4H-SiC in P63mc, Mo on Si's site, 4H polytype, charge -1, spin 3/2, on the quasi-cubic site of Si, about Cs symmetry, nucleus: Si with 4 C at 1.84 to 1.90 Å, 3.09 Å from the atom with the most spin, mean of 2 alike; DD-PBE0 on HSE06 geometries (remark: the isotropic part lacks core polarization); ²⁹Si a_iso: -21.9 MHz; anisotropic part b of the silicon-29 hyperfine interaction (where A∥ = a + 2b): -0.77 MHz
diamond cubic silicon in Fd-3m, C_Si-Te_Si, charge +1, spin 1/2, about C3v symmetry, nucleus: Si with 1 C at 1.92 Å and 3 Si at 2.36 to 2.41 Å, 1.92 Å from the atom with the most spin, mean of 3 alike; DD-PBE0 on HSE06 geometries (remark: sensitive to the k-mesh; rough, as it's sensitive to the k-mesh; the isotropic part lacks core polarization); ²⁹Si a_iso: 16.9 MHz; anisotropic part b of the silicon-29 hyperfine interaction (where A∥ = a + 2b): 0.49 MHz